Simulation summary

| formula | symmetry | case | method | result |
|---|---|---|---|---|
| MnNi2 | I4/mmm | compare: mixture | LDA | calculated band gap in LDA 0.00 eV |
| LiScO2 | I41/amd | - | HSE06 | volume 10.1 Å³ per atom |